First-principles data

cubic CoNb3 in Pm-3n, no. 223; r2SCAN; bulk elastic modulus 187 GPa
Cu2CdSnTeS3 in Cm; r2SCAN+rVV10; bulk elastic modulus 68 GPa
V6GeAs in Pm-3; r2SCAN; bulk elastic modulus 204 GPa
orthorhombic Al5Ni2Ho in Immm, no. 71; r2SCAN; bulk elastic modulus 112 GPa
Zr3SnN in Cmcm; r2SCAN; bulk elastic modulus 144 GPa
rhombohedral NbTa2Ti2C5 in R3m, no. 160; r2SCAN; bulk elastic modulus 300 GPa
hexagonal GaIr3U2 in P63/mmc, no. 194; r2SCAN; bulk elastic modulus 199 GPa
monoclinic Ir2Co3 in C2/m, no. 12; r2SCAN; bulk elastic modulus 214 GPa
trigonal ZnIrTi in P-3m1, no. 164; r2SCAN; bulk elastic modulus 193 GPa
MnFe6Co5 in Cmmm; r2SCAN; bulk elastic modulus 181 GPa
orthorhombic Nb2CaO4 in Pbcm, no. 57; r2SCAN+rVV10; bulk elastic modulus 171 GPa
triclinic OsGa15Se40 in P1, no. 1; r2SCAN+rVV10; bulk elastic modulus 19 GPa
Tm2GeTe in R-3m; r2SCAN; bulk elastic modulus 67 GPa
monoclinic Pb2Rb2Se3 in C2/c, no. 15; r2SCAN+rVV10; bulk elastic modulus 25 GPa
rhombohedral Cu3Pd in R-3m, no. 166; r2SCAN; bulk elastic modulus 168 GPa
monoclinic GaBa2GeP in P21/m, no. 11; r2SCAN; bulk elastic modulus 31 GPa